Q: What does r2SCAN give for the (1 0 0) surface of Sc2Pt5Zn [Pbam, no. 55] (film thickness 5.6 Å)?
A: The electron work function is 3.9 eV.

Q: What does PET-OMat-S (machine-learned potential) give for the point defect Cl_Se (site 1 of 3) in TaW3S2Se6 [Pmm2, no. 25] (substituted fraction x = 1/12) (remark: doubtful: it includes the strain energy of another functional's geometry)?
A: The substitution energy E_sub is 0.5 eV.